Task: estimate the r2SCAN result for Ba3Sr2Ga2 (C2/m).
Answer: quadrupole coupling size (Ga) 29.8 MHz and highest NQR line (Ga) 15.9 MHz

Q: What does r2SCAN give for Ba3Mg4Zn4 (No. 217)?
A: The quadrupole coupling size (Mg) is 2.17 MHz, the highest NQR line (Mg) is 0.652 MHz, the field gradient Vzz (Zn) is -3.39 ×10²¹ V/m², the quadrupole coupling size (Zn) is 9.99 MHz and the highest NQR line (Zn) is 3.00 MHz.

Q: What does r2SCAN give for RbUIrO6 (No. 74)?
A: The quadrupole coupling size (Ir) is 413 MHz and the highest NQR line (Ir) is 206 MHz.

Task: estimate the r2SCAN+rVV10 result for C17H11Cl2CuHgN5 (No. 2).
Answer: quadrupole coupling size (Hg) 822 MHz and highest NQR line (Hg) 412 MHz